Simulation summary

Hf3TiP4 [P3m1]
functional: HSE06 hybrid DFT
DOS within ~0.2 eV of EF: 0.229 states/eV per atom

(001)-oriented Mg4ScSe5 surface [I4/mmm], 13.7 Å thick film
functional: HSE06 hybrid DFT
DOS within ~0.2 eV of EF: 0.231 states/eV per atom

Ti4CO5 [C2/m], (100) surface, 12.2 Å film
functional: DFT-LDA
DOS within ~0.2 eV of EF: 0.334 states/eV per atom

IrSe4Sn [C2/m], two-dimensional structure, 4 monolayers
functional: optB86b-vdW
DOS within ~0.2 eV of EF: 0.608 states/eV per atom

(11-20)-oriented Cr2NRh surface [R3m], 8.0 Å thick film
functional: r²SCAN+rVV10
DOS within ~0.2 eV of EF: 0.979 states/eV per atom

Al3CuRu2, (010) surface slab, roughly 12 Å in thickness, corresponding to a {110} face of the cubic parent
functional: GGA-PBEsol
DOS within ~0.2 eV of EF: 0.357 states/eV per atom

Hf2Zn2Ga [Cmmm], (110) surface, 12.0 Å film
functional: r2SCAN meta-GGA
DOS within ~0.2 eV of EF: 0.759 states/eV per atom

(10-10)-oriented NbP3Ta2 surface [R32], 4.9 Å thick film
functional: r²SCAN+SOC
DOS within ~0.2 eV of EF: 0.681 states/eV per atom